{"compound": "KRhZnH6", "space_group": "P312", "method": "r2SCAN shifted to the HSE06 gap", "onset of direct absorption at 1 per μm [eV]": 4.26, "computed onset above band gap [eV]": 1.22, "onset of direct absorption at 10 per μm [eV]": 4.53, "direct absorption at 589 nm [per μm]": 0.00, "efficiency of an ideal solar cell 0.5 μm thick by direct absorption [%]": 0.0}
{"compound": "orthorhombic Rb2PtBrCl3", "space_group": "Amm2, no. 38", "method": "r2SCAN+rVV10 shifted to the HSE06 gap", "onset of direct absorption at 1 per μm [eV]": 4.98, "computed onset above band gap [eV]": 1.73, "onset of direct absorption at 10 per μm [eV]": 5.15, "direct absorption at 589 nm [per μm]": 0.00, "efficiency of an ideal solar cell 0.5 μm thick by direct absorption [%]": 0.1}
{"compound": "triclinic C12H8Ag3N3O7", "space_group": "P-1, no. 2", "method": "r2SCAN+rVV10 shifted to the HSE06 gap", "onset of direct absorption at 1 per μm [eV]": 3.26, "computed onset above band gap [eV]": 0.09, "onset of direct absorption at 10 per μm [eV]": 4.70, "direct absorption at 589 nm [per μm]": 0.00, "efficiency of an ideal solar cell 0.5 μm thick by direct absorption [%]": 2.2}
{"compound": "monoclinic Li3Mn4O8", "space_group": "C2/m, no. 12", "method": "r2SCAN+U shifted to the HSE06 gap", "onset of direct absorption at 1 per μm [eV]": 3.05, "computed onset above band gap [eV]": 0.41, "onset of direct absorption at 10 per μm [eV]": 4.47, "direct absorption at 589 nm [per μm]": 0.00, "efficiency of an ideal solar cell 0.5 μm thick by direct absorption [%]": 3.5}
{"compound": "triclinic Lu5Y11O24", "space_group": "P1, no. 1", "method": "r2SCAN shifted to the HSE06 gap", "onset of direct absorption at 1 per μm [eV]": 5.67, "computed onset above band gap [eV]": 0.09, "onset of direct absorption at 10 per μm [eV]": 6.52, "direct absorption at 589 nm [per μm]": 0.00, "efficiency of an ideal solar cell 0.5 μm thick by direct absorption [%]": 0.0}
{"compound": "Dy2Te4SO14", "space_group": "P-1", "method": "r2SCAN shifted to the HSE06 gap", "remark": "4f levels left out", "onset of direct absorption at 1 per μm [eV]": 5.00, "computed onset above band gap [eV]": 0.09, "onset of direct absorption at 10 per μm [eV]": 5.25, "direct absorption at 589 nm [per μm]": 0.00, "efficiency of an ideal solar cell 0.5 μm thick by direct absorption [%]": 0.0}
{"compound": "C12H16OSi", "space_group": "P21", "method": "r2SCAN+rVV10 shifted to the HSE06 gap", "onset of direct absorption at 1 per μm [eV]": 3.96, "computed onset above band gap [eV]": 0.02, "onset of direct absorption at 10 per μm [eV]": 4.09, "direct absorption at 589 nm [per μm]": 0.00, "efficiency of an ideal solar cell 0.5 μm thick by direct absorption [%]": 0.0}
{"compound": "rhombohedral KSn4(PO4)3", "space_group": "R3c, no. 161", "method": "r2SCAN shifted to the HSE06 gap", "onset of direct absorption at 1 per μm [eV]": 4.83, "computed onset above band gap [eV]": 0.03, "onset of direct absorption at 10 per μm [eV]": 4.97, "direct absorption at 589 nm [per μm]": 0.00, "efficiency of an ideal solar cell 0.5 μm thick by direct absorption [%]": 0.0}
{"compound": "RbHBrF", "space_group": "Cm", "method": "r2SCAN+rVV10 shifted to the HSE06 gap", "onset of direct absorption at 1 per μm [eV]": 6.00, "computed onset above band gap [eV]": 0.11, "onset of direct absorption at 10 per μm [eV]": 6.82, "direct absorption at 589 nm [per μm]": 0.00, "efficiency of an ideal solar cell 0.5 μm thick by direct absorption [%]": 0.0}
{"compound": "triclinic C10H8CdClN3O2", "space_group": "P-1, no. 2", "method": "r2SCAN+rVV10 shifted to the HSE06 gap", "onset of direct absorption at 1 per μm [eV]": 3.98, "computed onset above band gap [eV]": 0.18, "onset of direct absorption at 10 per μm [eV]": 3.99, "direct absorption at 589 nm [per μm]": 0.00, "efficiency of an ideal solar cell 0.5 μm thick by direct absorption [%]": 0.0}
{"compound": "monoclinic C5H8IN3", "space_group": "P2_1/c, no. 14", "method": "r2SCAN+rVV10 shifted to the HSE06 gap", "onset of direct absorption at 1 per μm [eV]": 2.81, "computed onset above band gap [eV]": 0.05, "onset of direct absorption at 10 per μm [eV]": 2.97, "direct absorption at 589 nm [per μm]": 0.00, "efficiency of an ideal solar cell 0.5 μm thick by direct absorption [%]": 7.1}
{"compound": "triclinic C13H13Br3O3", "space_group": "P-1, no. 2", "method": "r2SCAN+rVV10 shifted to the HSE06 gap", "onset of direct absorption at 1 per μm [eV]": 4.53, "computed onset above band gap [eV]": 0.14, "onset of direct absorption at 10 per μm [eV]": 6.07, "direct absorption at 589 nm [per μm]": 0.00, "efficiency of an ideal solar cell 0.5 μm thick by direct absorption [%]": 0.0}
{"compound": "trigonal CsDy(SO4)2", "space_group": "P-3, no. 147", "method": "r2SCAN shifted to the HSE06 gap", "remark": "4f levels left out", "onset of direct absorption at 1 per μm [eV]": 7.74, "computed onset above band gap [eV]": 0.16, "onset of direct absorption at 10 per μm [eV]": 7.91, "direct absorption at 589 nm [per μm]": 0.00, "efficiency of an ideal solar cell 0.5 μm thick by direct absorption [%]": 0.0}
{"compound": "orthorhombic Nd3SbO7", "space_group": "Cmcm, no. 63", "method": "r2SCAN shifted to the HSE06 gap", "remark": "4f levels left out", "onset of direct absorption at 1 per μm [eV]": 5.15, "computed onset above band gap [eV]": 0.53, "onset of direct absorption at 10 per μm [eV]": 5.95, "direct absorption at 589 nm [per μm]": 0.00, "efficiency of an ideal solar cell 0.5 μm thick by direct absorption [%]": 0.0}
{"compound": "rhombohedral SrZnCr2O8", "space_group": "R-3, no. 148", "method": "r2SCAN shifted to the HSE06 gap", "onset of direct absorption at 1 per μm [eV]": 4.09, "computed onset above band gap [eV]": 0.04, "onset of direct absorption at 10 per μm [eV]": 4.10, "direct absorption at 589 nm [per μm]": 0.00, "efficiency of an ideal solar cell 0.5 μm thick by direct absorption [%]": 0.0}
{"compound": "CaSeO3·6H2O", "space_group": "R3", "method": "r2SCAN+rVV10 shifted to the HSE06 gap", "onset of direct absorption at 1 per μm [eV]": 6.75, "computed onset above band gap [eV]": 0.03, "onset of direct absorption at 10 per μm [eV]": 6.75, "direct absorption at 589 nm [per μm]": 0.00, "efficiency of an ideal solar cell 0.5 μm thick by direct absorption [%]": 0.0}
{"compound": "orthorhombic NaW2O5(AsO4)", "space_group": "P2_12_12_1, no. 19", "method": "r2SCAN shifted to the HSE06 gap", "onset of direct absorption at 1 per μm [eV]": 3.88, "computed onset above band gap [eV]": 0.63, "onset of direct absorption at 10 per μm [eV]": 4.24, "direct absorption at 589 nm [per μm]": 0.00, "efficiency of an ideal solar cell 0.5 μm thick by direct absorption [%]": 0.8}
{"compound": "rhombohedral K4CeY3Se8", "space_group": "R-3m, no. 166", "method": "r2SCAN+rVV10 shifted to the HSE06 gap", "onset of direct absorption at 1 per μm [eV]": 4.77, "computed onset above band gap [eV]": 1.98, "onset of direct absorption at 10 per μm [eV]": 5.02, "direct absorption at 589 nm [per μm]": 0.00, "efficiency of an ideal solar cell 0.5 μm thick by direct absorption [%]": 2.0}
{"compound": "PtS2Cl6", "space_group": "P-1", "method": "r2SCAN+rVV10 shifted to the HSE06 gap", "onset of direct absorption at 1 per μm [eV]": 3.04, "computed onset above band gap [eV]": 0.00, "onset of direct absorption at 10 per μm [eV]": 3.36, "direct absorption at 589 nm [per μm]": 0.00, "efficiency of an ideal solar cell 0.5 μm thick by direct absorption [%]": 4.1}
{"compound": "monoclinic KTl2CeCl6", "space_group": "P2_1/c, no. 14", "method": "r2SCAN+U shifted to the HSE06 gap", "onset of direct absorption at 1 per μm [eV]": 5.96, "computed onset above band gap [eV]": 1.30, "onset of direct absorption at 10 per μm [eV]": 7.50, "direct absorption at 589 nm [per μm]": 0.00, "efficiency of an ideal solar cell 0.5 μm thick by direct absorption [%]": 0.0}
{"compound": "ZrGe2O6", "space_group": "C2/c", "method": "r2SCAN shifted to the HSE06 gap", "onset of direct absorption at 1 per μm [eV]": 6.32, "computed onset above band gap [eV]": 0.26, "onset of direct absorption at 10 per μm [eV]": 6.58, "direct absorption at 589 nm [per μm]": 0.00, "efficiency of an ideal solar cell 0.5 μm thick by direct absorption [%]": 0.0}
{"compound": "monoclinic Bi2MnF8", "space_group": "C2/m, no. 12", "method": "r2SCAN+U shifted to the HSE06 gap", "onset of direct absorption at 1 per μm [eV]": 5.83, "computed onset above band gap [eV]": 0.75, "onset of direct absorption at 10 per μm [eV]": 6.43, "direct absorption at 589 nm [per μm]": 0.00, "efficiency of an ideal solar cell 0.5 μm thick by direct absorption [%]": 0.0}
{"compound": "monoclinic CaMgBr4", "space_group": "P2/m, no. 10", "method": "r2SCAN+rVV10 shifted to the HSE06 gap", "onset of direct absorption at 1 per μm [eV]": 5.41, "computed onset above band gap [eV]": 0.17, "onset of direct absorption at 10 per μm [eV]": 6.20, "direct absorption at 589 nm [per μm]": 0.00, "efficiency of an ideal solar cell 0.5 μm thick by direct absorption [%]": 0.0}
{"compound": "monoclinic NaLiTlCl3", "space_group": "P2_1/m, no. 11", "method": "r2SCAN+rVV10 shifted to the HSE06 gap", "onset of direct absorption at 1 per μm [eV]": 5.12, "computed onset above band gap [eV]": 0.04, "onset of direct absorption at 10 per μm [eV]": 5.62, "direct absorption at 589 nm [per μm]": 0.00, "efficiency of an ideal solar cell 0.5 μm thick by direct absorption [%]": 0.0}
{"compound": "orthorhombic SrCaZr2O6", "space_group": "Cmmm, no. 65", "method": "r2SCAN shifted to the HSE06 gap", "onset of direct absorption at 1 per μm [eV]": 5.32, "computed onset above band gap [eV]": 0.51, "onset of direct absorption at 10 per μm [eV]": 5.74, "direct absorption at 589 nm [per μm]": 0.00, "efficiency of an ideal solar cell 0.5 μm thick by direct absorption [%]": 0.0}
{"compound": "trigonal AcCuTeO6", "space_group": "P312, no. 149", "method": "r2SCAN shifted to the HSE06 gap", "onset of direct absorption at 1 per μm [eV]": 2.94, "computed onset above band gap [eV]": 0.08, "onset of direct absorption at 10 per μm [eV]": 3.10, "direct absorption at 589 nm [per μm]": 0.00, "efficiency of an ideal solar cell 0.5 μm thick by direct absorption [%]": 4.8}
{"compound": "trigonal KCdPuBr6", "space_group": "P-31c, no. 163", "method": "r2SCAN+rVV10 shifted to the HSE06 gap", "onset of direct absorption at 1 per μm [eV]": 5.13, "computed onset above band gap [eV]": 1.68, "onset of direct absorption at 10 per μm [eV]": 5.35, "direct absorption at 589 nm [per μm]": 0.00, "efficiency of an ideal solar cell 0.5 μm thick by direct absorption [%]": 0.2}
{"compound": "kurnakovite (MgB3O3(OH)5·5H2O)", "method": "r2SCAN+rVV10 shifted to the HSE06 gap", "onset of direct absorption at 1 per μm [eV]": 7.90, "computed onset above band gap [eV]": 0.79, "onset of direct absorption at 10 per μm [eV]": 8.71, "direct absorption at 589 nm [per μm]": 0.00, "efficiency of an ideal solar cell 0.5 μm thick by direct absorption [%]": 0.0}
{"compound": "CuCrO4", "space_group": "Imma", "method": "r2SCAN+rVV10 shifted to the HSE06 gap", "onset of direct absorption at 1 per μm [eV]": 3.49, "computed onset above band gap [eV]": 0.51, "onset of direct absorption at 10 per μm [eV]": 3.73, "direct absorption at 589 nm [per μm]": 0.00, "efficiency of an ideal solar cell 0.5 μm thick by direct absorption [%]": 1.7}
{"compound": "monoclinic Sr2CuCl6", "space_group": "P2_1/c, no. 14", "method": "r2SCAN+rVV10 shifted to the HSE06 gap", "onset of direct absorption at 1 per μm [eV]": 2.93, "computed onset above band gap [eV]": 0.11, "onset of direct absorption at 10 per μm [eV]": 3.00, "direct absorption at 589 nm [per μm]": 0.00, "efficiency of an ideal solar cell 0.5 μm thick by direct absorption [%]": 2.9}
{"compound": "KNa2At3", "space_group": "I4/mmm", "method": "r2SCAN+rVV10 shifted to the HSE06 gap", "onset of direct absorption at 1 per μm [eV]": 3.49, "computed onset above band gap [eV]": 0.03, "onset of direct absorption at 10 per μm [eV]": 4.42, "direct absorption at 589 nm [per μm]": 0.00, "efficiency of an ideal solar cell 0.5 μm thick by direct absorption [%]": 1.3}
{"compound": "triclinic Sc(NH3)2Cl3", "space_group": "P-1, no. 2", "method": "r2SCAN+rVV10 shifted to the HSE06 gap", "onset of direct absorption at 1 per μm [eV]": 5.66, "computed onset above band gap [eV]": 0.16, "onset of direct absorption at 10 per μm [eV]": 5.82, "direct absorption at 589 nm [per μm]": 0.00, "efficiency of an ideal solar cell 0.5 μm thick by direct absorption [%]": 0.0}